Computed values

Compound & Symmetry & Method & Result \\
\hline
Ta2TiHfSi8 & Cm & r2SCAN & density of states within about 0.4 eV of the Fermi level 0.374 states/eV per atom; energy of mixing from TiTaSi4 and HfTaSi4 in the C2/m structure 1.659 meV/atom \\
Sn2GeSi7C2 & Cm & PBEsol & density of states within about 0.4 eV of the Fermi level 0.188 states/eV per atom \\